DFT results

Q: What does r²SCAN give for tetragonal Sr₂Pd₃AgAl₄ (P4̄m2)?
A: The volume per atom is 20.5 Å3/atom.

Q: What does r²SCAN+U give for rhombohedral CsBe₂VF₈ (R3̄)?
A: The volume per atom is 14.9 Å3/atom.

Task: estimate the r²SCAN+rVV10 result for Ba2C2At (C2/c).
Answer: volume per atom 30.9 Å3/atom

Task: estimate the r²SCAN result for tetragonal Mg₁₂AgIn₃ (P4/mmm).
Answer: volume per atom 21.6 Å3/atom

Q: What does r²SCAN give for monoclinic Ba₃CaPa₂N₆ (C2/m)?
A: The volume per atom is 18.3 Å3/atom.

Task: estimate the r²SCAN+rVV10 result for triclinic GdS₂Br₂ (P1̄).
Answer: volume per atom 31.9 Å3/atom

Q: What does r²SCAN give for orthorhombic TaNb₂Au (Cmmm)?
A: The volume per atom is 17.7 Å3/atom.

Task: estimate the r²SCAN+U result for triclinic Ca₂Cu(PO₄)₂ (P1̄).
Answer: volume per atom 12.9 Å3/atom